crystal	system	theory	remark	0 K thermochemical threshold energy [eV]
gas-phase dissociative ionization e⁻ + In(NMe3) → In⁺ + NMe3 + 2 e⁻	-	CCSD(T)//ωB97X-D3(BJ)	not checked against measurements	6.14
reaction ZrCl4(AsH3)(g) + e⁻ → ZrCl3(AsH3)⁻(g) + Cl(g)	-	B2GP-PLYP-D3(BJ)//ωB97X-D3(BJ)	not checked against measurements	3.55
gas-phase dissociative electron attachment e⁻ + Al(vinyl)3 → Al(vinyl)2 + C2H3⁻	-	ωB97M-V//ωB97X-D3(BJ)	not checked against measurements	3.35
gas-phase dissociative ionization e⁻ + AlH(NHtBu) → Al(NHtBu) + H⁺ + 2 e⁻	-	PBE0-D3(BJ)//ωB97X-D3(BJ)	not checked against measurements	15.45
gas-phase dissociative ionization e⁻ + Ru(NMe2)3 → Ru(NMe2)2⁺ + NMe2 + 2 e⁻	-	PBE0-D3(BJ)//ωB97X-D3(BJ)	not checked against measurements	9.27
gas-phase dissociative ionization e⁻ + GeMe(NH2) → GeMe⁺ + NH2 + 2 e⁻	-	PBE0-D3(BJ)//ωB97X-D3(BJ)	not checked against measurements	10.70
gas-phase dissociative electron attachment e⁻ + MoCpCl(CO)3 → MoCl(CO)3⁻ + Cp	-	ωB97M-V//ωB97X-D3(BJ)	not checked against measurements	0.23
ionizing electron–SiF(SH) collision in the gas phase that yields the SiF cation, a neutral SH fragment and 2 free electrons	-	ωB97M-V//ωB97X-D3(BJ)	not checked against measurements	10.97
Cl atom elimination upon electron attachment to isolated C2HCl3 yielding CHClCCl⁻ as fragments held weakly together	parent molecule: trichloroethylene	PBE0-D3(BJ)//ωB97X-D3(BJ)	not checked against measurements	1.13
gas-phase dissociative ionization e⁻ + CrMe2 → CrMe + CH3⁺ + 2 e⁻	-	B2GP-PLYP-D3(BJ)//ωB97X-D3(BJ)	not checked against measurements	11.70
gas-phase EI fragmentation pathway C2F5CH2OH + e⁻ → CF3CF2CHOH + H⁺ + 2e⁻	parent molecule: 2,2,3,3,3-pentafluoro-1-propanol	r2SCAN-D4//ωB97X-D3(BJ)	-	17.37
electron-induced dipolar dissociation (DD) of an isolated AuS molecule into Au⁺ and S⁻	-	CCSD(T)//ωB97X-D3(BJ)	not checked against measurements; includes a large, rough spin-orbit shift	9.79
electron-induced cleavage of a free RuH2(CO) molecule into neutral RuH2, the CO⁺ fragment ion and 2 outgoing electrons	-	PBE0-D3(BJ)//ωB97X-D3(BJ)	not checked against measurements	16.52
gas-phase dissociative ionization e⁻ + AlMe3(NMe3) → AlMe3⁺ + NMe3 + 2 e⁻	-	r2SCAN-D4//ωB97X-D3(BJ)	not checked against measurements	9.82
gas-phase dissociative electron attachment e⁻ + TaEtCl → TaCl + C2H5⁻	-	ωB97M-V//ωB97X-D3(BJ)	not checked against measurements; a ground state's spin is unsure	3.41
reaction MoCl3Br(g) + e⁻ → MoCl3⁻(g) + Br(g)	-	r2SCAN-D4//ωB97X-D3(BJ)	not checked against measurements	0.77
gas-phase dissociative electron attachment e⁻ + InMe2(SH) → InMe(SH) + CH3⁻	-	PBE0-D3(BJ)//ωB97X-D3(BJ)	not checked against measurements	2.65
the gas-phase dissociative ionization e⁻ + GeH(OMe) → GeH + OCH3⁺ (rearranged) + 2 e⁻	-	CCSD(T)//ωB97X-D3(BJ)	not checked against measurements	10.98
the gas-phase dissociative ionization e⁻ + SiCl2(OSiH3) → SiCl(OSiH3)⁺ + Cl + 2 e⁻	-	PBE0-D3(BJ)//ωB97X-D3(BJ)	not checked against measurements	11.87
process e⁻ + W(C2H4)(CO)4 → W(C2H4)(CO)3⁻ + CO (DEA, gas phase)	-	PBE0-D3(BJ)//ωB97X-D3(BJ)	not checked against measurements	0.09
the gas-phase dissociative electron attachment e⁻ + TiCl2Br2 → TiClBr2⁻ + Cl	-	B2GP-PLYP-D3(BJ)//ωB97X-D3(BJ)	not checked against measurements	1.95
electron-induced cleavage of a free Pt(CO)2(PH3) molecule into neutral Pt(CO)2, the PH3⁺ fragment ion and 2 outgoing electrons	-	B2GP-PLYP-D3(BJ)//ωB97X-D3(BJ)	not checked against measurements	10.67
gas-phase dissociative electron attachment e⁻ + THF → C4H7O (SMILES [CH]1CCCO1) + H⁻	parent molecule: tetrahydrofuran	PBE0-D3(BJ)//ωB97X-D3(BJ)	not checked against measurements	3.18
gas-phase ion-pair dissociation e⁻ + MoCl4 → MoCl3⁺ + Cl⁻ + e⁻	-	ωB97M-V//ωB97X-D3(BJ)	not checked against measurements	8.82
gas-phase ion-pair formation e⁻ + B(O)Me → BMe⁺ + O⁻ + e⁻	-	ωB97M-V//ωB97X-D3(BJ)	not checked against measurements	16.55
gas-phase dissociative ionization e⁻ + CuCp(C2H4) → Cu(C2H4) + Cp⁺ + 2 e⁻	-	PBE0-D3(BJ)//ωB97X-D3(BJ)	not checked against measurements	11.97
the gas-phase dissociative electron attachment e⁻ + CF3CF2CH3 → C2F5 + CH3⁻	parent molecule: 1,1,1,2,2-pentafluoropropane	r2SCAN-D4//ωB97X-D3(BJ)	not checked against measurements	4.00
gas-phase ion-pair dissociation e⁻ + InBr2I → InBr2⁺ + I⁻ + e⁻	-	PBE0-D3(BJ)//ωB97X-D3(BJ)	not checked against measurements	7.43
gas-phase dissociative ionization e⁻ + BMe2(iPr) → BMe(iPr) + CH3⁺ + 2 e⁻	-	CCSD(T)//ωB97X-D3(BJ)	not checked against measurements	14.20
gas-phase dissociative electron attachment e⁻ + Mo(iPrCp)2H → Mo(iPrCp)2 + H⁻	-	PBE0-D3(BJ)//ωB97X-D3(BJ)	not checked against measurements	1.98
the gas-phase dissociative ionization e⁻ + Si2H5(NiPr2) → NiPr2 + Si2H5⁺ + 2 e⁻	parent molecule: (diisopropylamino)disilane	B2GP-PLYP-D3(BJ)//ωB97X-D3(BJ)	not checked against measurements	11.17
dissociative electron ionisation of an isolated MnCl molecule (products: Mn, Cl⁺, 2 e⁻)	-	r2SCAN-D4//ωB97X-D3(BJ)	not checked against measurements	17.12